compound; symmetry; functional; width of the transparency window above the lowest plasmon [eV]; spectral width of the hyperbolic region [eV]; C* value in CIELAB colour space; L* colour parameter; colour coordinate a*; b* color value (+ yellow, − blue)
ScHfTi2N4; P3m1; DFT (r2SCAN); 0.00; 0.00; 72; 86; -2; 72
Hf4C2NCl2; P-3m1; r2SCAN+rVV10; 0.00; 0.56; 27; 65; 25; -10
MgTaN2; P63/mmc; DFT (r2SCAN); 0.59; 0.38; 16; 48; -5; -15
KCu2Se2; I4/mmm; DFT (r2SCAN); 0.42; 0.13; 19; 50; -12; 15